Calculations on Cr2VSe4 (C2/m) (at 300 K) with r²SCAN yield an a-axis lattice thermal conductivity of 7.1 W/m·K, a phonon thermal conductivity along b of 11 W/m·K and a c-axis phonon thermal conductivity k_ph of 8.2 W/m·K.

Calculations on F2OZr (#29) with r²SCAN and r²SCAN+rVV10 yield an electronic contribution to the dielectric constant of 3.19, an ionic dielectric constant of 9.70, a RI of 1.79, a refractive index anisotropy (Δn) of 0.229, a sub-bandgap reflectance of 0.079 and an optical polarizability of 4.93 Å³ per formula unit.